First-principles data

- SrSiV2O8 (space group P-3, trigonal), neutral Cu at an interstitial site (Cu_i), supercell size: 36 atoms: r²SCAN (remark: doubtful: the result may have an error that comes from the set-up or the analysis) highest spin magnetic moment among all atomic sites 0.251 μ_B
- Ga3Al2N3P2 (space group R3m, rhombohedral): r²SCAN E_f -0.53 eV per atom
- CsTaSBr4(1 0 0) slab (space group C2, monoclinic), 16.9-Å-thick slab: SCAN+rVV10 (remark: doubtful: it includes the strain energy of another functional's geometry) surface energy per unit area 0.11 J m⁻²
- SrBi2HfSO5 (space group P1, triclinic): PBEsol electron band mass 0.76 m_0
- LaTi2Ga4(1 0 1) slab (space group I4/mmm, tetragonal), 12.7-Å-thick slab: WC density of states N(E) averaged over approximately EF ± 0.2 eV 0.995 states/eV per atom
- NbIrCuAl(1 1 0) slab (space group F-43m, cubic), 4.3-Å-thick slab: N12-SX calculated VBM–CBM gap 0.00 eV
- BaLaZn2Si2 (space group P-3m1), (11-20) surface, 6.4 Å film: PBEsol surface energy per unit area 1.15 J m⁻²
- D022 TaPd3 (space group I4/mmm), Cd substituting for Ta, 1 in 9: PBEsol energy of substitution 0.87 eV